First-principles data

* cubic SrS (100)/tetragonal Ba2SnO4 (001) interface, lattice match 2: r2SCAN+rVV10 work of interfacial separation 0.392 J/m², closest atomic contact across the interface 2.72 Å, interface dipole Δ 0.782 eV
* cubic Pd3Sn (100)/cubic ZrCoBi (100) interface: r2SCAN+rVV10 (remark: this method failed a lab check: work of separation) work of interfacial separation 3.33 J/m²
* tetragonal BaTiO3 (110)/cubic Y2Ti2O7 (110) interface: r2SCAN+rVV10 work of interfacial separation 1.30 J/m², closest atomic contact across the interface 1.80 Å, interface dipole Δ 0.0329 eV
* P63/mmc Ti(0001) on F-43m BAs(111)A, fit 2: r2SCAN+rVV10 (remark: this method failed a lab check: work of separation) work of interfacial separation 4.10 J/m²
* hexagonal Zr (0001)/hexagonal Nb2AlC (0001) interface: r2SCAN+rVV10 work of interfacial separation 4.30 J/m², closest atomic contact across the interface 2.78 Å, contact potential difference V_CPD -0.436 eV
* rhombohedral PdCoO2 (01-12)/cubic NaCl (110) interface, lattice match 3: r2SCAN+rVV10 (remark: this method failed a lab check: work of separation) work of interfacial separation 0.489 J/m²
* rhombohedral Ti8C5 (0001)/rhombohedral B6P (0001) interface: r2SCAN+rVV10 (remark: this method failed a lab check: work of separation) work of interfacial separation 5.83 J/m²
* cubic TiW (111) [bcc (111)]/cubic Cs2TeBr6 (111) interface: r2SCAN+rVV10 (remark: this method failed a lab check: work of separation) work of interfacial separation 1.54 J/m²
* trigonal Sm2O2S (0001)/orthorhombic BaTiO3 (100) interface: r2SCAN+rVV10 work of interfacial separation 1.46 J/m², closest atomic contact across the interface 1.81 Å, interface dipole Δ -0.619 eV
* cubic GaAs (110)/rhombohedral CaCN2 (11-20) interface, lattice match 2: r2SCAN+rVV10 work of interfacial separation 0.796 J/m², closest atomic contact across the interface 2.07 Å, interface dipole Δ 1.99 eV
* cubic MgO (100)/trigonal MgBe2N2 (0001) interface, lattice match 2: r2SCAN+rVV10 work of interfacial separation 0.584 J/m², closest atomic contact across the interface 1.79 Å, interface dipole Δ -1.41 eV
* cubic NaF (100)/cubic HoN (100) interface: r2SCAN+rVV10 work of interfacial separation 0.414 J/m², closest atomic contact across the interface 2.50 Å, interface dipole Δ -1.40 eV
* cubic CaF2 (111)/cubic AlP (111)A interface, lattice match 2: r2SCAN+rVV10 work of interfacial separation 1.15 J/m², closest atomic contact across the interface 1.89 Å, interface dipole Δ -1.49 eV
* Ia-3 In2O3(100) on P4/nmm NaMgAs(001): r2SCAN+rVV10 work of interfacial separation 1.39 J/m², closest atomic contact across the interface 2.01 Å, interface dipole Δ 2.21 eV
* hexagonal BeO (10-10)/orthorhombic LaOS (110) interface: r2SCAN+rVV10 work of interfacial separation 0.545 J/m², closest atomic contact across the interface 2.20 Å, interface dipole Δ 0.547 eV
* cubic NaBr (100)/hexagonal SrP (10-10) interface: r2SCAN+rVV10 work of interfacial separation 0.599 J/m², closest atomic contact across the interface 2.74 Å, interface dipole Δ -0.426 eV
* Fm-3m NbC(100) on Fm-3m CaO(100): r2SCAN+rVV10 (remark: this method failed a lab check: work of separation) work of interfacial separation 0.746 J/m²
* orthorhombic FeAs2 (001)/orthorhombic Ca2GeO4 (010) interface, lattice match 2: r2SCAN+rVV10 work of interfacial separation 1.29 J/m², closest atomic contact across the interface 1.90 Å, interface dipole Δ 1.39 eV
* Fm-3m Ag(111) on Fd-3m Gd2Sn2O7(110): r2SCAN+rVV10 (remark: this method failed a lab check: work of separation) work of interfacial separation 0.712 J/m²
* Ru (0001)/HfN (110) interface: r2SCAN+rVV10 work of separation (WoS) 4.17 J/m², interfacial work of adhesion (bounded above by 2γ of the metal) 4.17 J/m², angle of contact 73.4 °, interfacial distance 2.13 Å
* hexagonal ZnO (0001)B/cubic GaN (111)A interface: r2SCAN+rVV10 work of interfacial separation 4.69 J/m², closest atomic contact across the interface 1.89 Å, interface dipole Δ 0.124 eV
* Ti(0001) on LiYF4(112) (scheelite structure): r2SCAN+rVV10 (remark: this method failed a lab check: a work of adhesion's change between two substrates) work of separation (WoS) 1.17 J/m², interfacial work of adhesion (bounded above by 2γ of the metal) 1.17 J/m², angle of contact 121 °
* monoclinic As2S3 (010)/tetragonal NbBO4 (110) interface: r2SCAN+rVV10 work of interfacial separation 0.277 J/m², closest atomic contact across the interface 2.92 Å, interface dipole Δ 0.0266 eV
* Fm-3m KCl(110) on P-4m2 InGaSb2(100) [zincblende (110)], fit 4: r2SCAN+rVV10 work of interfacial separation 0.529 J/m², closest atomic contact across the interface 2.75 Å, interface dipole Δ -1.57 eV
* cubic NaF (100)/cubic BaSe (100) interface: r2SCAN+rVV10 work of interfacial separation 0.340 J/m², closest atomic contact across the interface 2.83 Å, interface dipole Δ -0.668 eV
* Fm-3m NaBr(100) on P-43m Cu3TaTe4(100): r2SCAN+rVV10 work of interfacial separation 0.477 J/m², closest atomic contact across the interface 2.62 Å, interface dipole Δ -0.321 eV
* hexagonal Pd2Si (11-21)/cubic SrO (100) interface: r2SCAN+rVV10 (remark: this method failed a lab check: work of separation) work of interfacial separation 1.12 J/m²
* tetragonal PbClF (001)/cubic CaS (100) interface: r2SCAN+rVV10 work of interfacial separation 0.693 J/m², closest atomic contact across the interface 2.75 Å, interface dipole Δ 1.01 eV
* P42/mnm IrO2(100) on R-3 CaPtF6(12-32): r2SCAN+rVV10 (remark: this method failed a lab check: work of separation) work of interfacial separation 0.700 J/m²
* cubic ZnSe (110)/monoclinic Ga2Se3 (010) interface: r2SCAN+rVV10 work of interfacial separation 1.06 J/m², closest atomic contact across the interface 2.41 Å, interface dipole Δ 0.431 eV
* cubic K2O (111)/tetragonal Ca4As2O (101) interface: r2SCAN+rVV10 work of interfacial separation 0.953 J/m², closest atomic contact across the interface 2.19 Å, interface dipole Δ -1.78 eV
* P2/c InNbO4(110) on Ia-3 Y2O3(110): r2SCAN+rVV10 work of interfacial separation 2.59 J/m², closest atomic contact across the interface 1.99 Å, interface dipole Δ 1.76 eV